CdMnSSe (space group Pmm2), spins alternating (010) planes by r2SCAN meta-GGA => total magnetic moment per atom 0.00 μ_B/atom
Cd2SnS2Te (space group P3m1), at the lattice parameters of Pb2SnS2Te by r2SCAN meta-GGA => average nearest-neighbor distance ⟨d_NN⟩ 2.695 Å, average nearest-neighbor distance at the 6-coordinate Cd site 3.090 Å
Zr3Ti3CoSeS (space group P-6) by DFT-LDA => calculated electronic band gap 0.00 eV
SrMnAs2 (space group I4/mmm), pressurized to 1.5 GPa by rVV10 => calculated electronic band gap 0.00 eV
Zr2Ni3Si4 (space group P-3m1) by HSE06 hybrid DFT => DOS near E_F (about ±0.2 eV) 0.282 states/eV per atom
LiBa2AgP2 (space group P-6m2) by LC-ωPBE => mean atomic volume 25.2 Å^3/atom
NbVMo4 (space group P2_1/m), +2.4% equibiaxial strain in (001), other strain components zero by r2SCAN meta-GGA (remark: doubtful) => strain energy E_s 28.93 meV atom⁻¹
RhPd3Cu4 (space group I4/mmm) by MACE-MPA-0 (machine-learned potential) => minimum optical phonon frequency ω_min at the Γ point (imaginary modes negative) 85.81 cm^-1